Computed values

Q: What does mBEEF give for a 2D form of LaPtI (P3̄m1, no. 164) (2 monolayers)?
A: The IP is 5.57 eV.

Task: estimate the TM result for a MgLa₂ZrO₆(010) slab (P2₁/c, no. 14) (slab thickness = 8.6 Å).
Answer: IP 5.55 eV

Q: What does HSE06 hybrid DFT give for a La₂NiZnO₆(112̄0) slab (R3̄, no. 148) (slab thickness = 8.2 Å)?
A: The calculated electronic band gap is 1.64 eV.

Task: estimate the DFT (PBEsol) result for a TiMnPtAl(110) slab (F4̄3m, no. 216) (slab thickness = 8.5 Å) (remark: doubtful).
Answer: magnetization M 0.42 μB per atom

Task: estimate the HISS result for a (110) surface slab of ZrTiCu (roughly 9 Å in thickness, outermost Cu sites occupied by Au).
Answer: magnetization M 0.38 μB per atom

Task: estimate the r2SCAN meta-GGA result for a lead-on-bismuth substitution in AgBiF₄ (I4₁md, no. 109) (on 1 of 4 sublattice sites).
Answer: substitution energy E_sub 0.97 eV

Task: estimate the DFT (PBEsol) result for a niobium-on-scandium substitution in ScTiNi (P6̄2m, no. 189) (on 1 of 9 sublattice sites).
Answer: mean density of states in a window of roughly ±0.4 eV centred on EF 0.983 states/eV per atom

Q: What does optB88-vdW give for the neutral rubidium self-interstitial in rubidium cyanamide (Rb₂CN₂) (C2/m, no. 12) (35-site supercell)?
A: The net μ_spin per cell is 1 μB and the maximum site-projected spin moment is 0.261 μB.

Task: estimate the N12-SX result for a RbNa₂H₃(100) slab (Immm, no. 71) (slab thickness = 7.6 Å).
Answer: calculated minimum direct band gap 3.324 eV

Task: estimate the HSE12s result for the (100) surface of Ta2NbW5 (I4/mmm) (6.8 Å film).
Answer: mean density of states in a window of roughly ±0.2 eV centred on EF 0.743 states/eV per atom

Task: estimate the HSE03 result for Ta₄Mo₄S₂Se₁₃I (Cm, no. 8).
Answer: mean density of states in a window of roughly ±0.4 eV centred on EF 0.350 states/eV per atom

Q: What does PET-OMAD-S (machine-learned potential) give for a strontium-on-lanthanum substitution (site 1 of 2) in La₆PtSe₅ (C2/m, no. 12) (on 1 of 18 sublattice sites)?
A: The substitution energy E_sub is 0.05 eV.

Task: estimate the MS1 result for the (010) surface of Ag3AuS2 (Ibam) (12.7 Å film).
Answer: electron affinity χ 3.37 eV

Task: estimate the HSE06 hybrid DFT result for La₄GeSb (P2₁/m, no. 11).
Answer: calculated electronic band gap 0.00 eV

Task: estimate the HSE06 hybrid DFT result for a Cs₂SrMnBr₆(101̄0) slab (P3̄m1, no. 164) (slab thickness = 6.7 Å).
Answer: maximum site-projected spin moment 4.673 μB

Task: estimate the DFT (PBEsol) result for In₃Al₂P₂As₃ (Imm2, no. 44).
Answer: hole eff. mass (directional harmonic avg.) 0.141 m0, Hill-averaged shear modulus GH 33.29 GPa, Hill-averaged Young's modulus 85.62 GPa, ν_VRH 0.286 and Vickers hardness predicted by an empirical model 5.027 GPa

Q: What does rev-vdW-DF2 give for SrGe2I5Br (Cm)?
A: The calculated electronic band gap is 2.19 eV.

Task: estimate the r2SCAN+rVV10 result for a Pb₄SnS₅(100) slab (I4/m, no. 87) (slab thickness = 18.6 Å) (remark: doubtful: the cells may differ in a second way, such as a distortion that only some of them made, so their differences needn't come from the stated change).
Answer: IP 4.60 eV

Task: estimate the r2SCAN meta-GGA result for a Zn₃Se₂Te(100) slab (I4̄m2, no. 119) (slab thickness = 6.1 Å).
Answer: electron affinity χ 3.51 eV

Q: What does HSE06 hybrid DFT give for Rh₇Co₂ (P3̄1m, no. 162) (remark: not the ground state)?
A: The calculated electronic band gap is 0.00 eV.

Task: estimate the GAM result for RuIn₂ (P4/mmm, no. 123).
Answer: mean density of states in a window of roughly ±0.4 eV centred on EF 0.535 states/eV per atom

Task: estimate the revTPSS result for Rb2SrZn2Se4 (C2/m) (remark: doubtful: it includes the strain energy of another functional's geometry).
Answer: E_form -1.22 eV per atom

Task: estimate the r2SCAN meta-GGA result for a tellurium-on-aluminum substitution (site 1 of 2) in strontium dialuminate (SrAl₄O₇) (C2/c, no. 15) (on 1 of 8 sublattice sites).
Answer: net μ_spin per cell 1 μB

Q: What does DFT (PBEsol) give for a mercury-on-zinc substitution in Mg₅Zn (R32, no. 155) (on 1 of 8 sublattice sites)?
A: The substitution energy E_sub is -0.70 eV.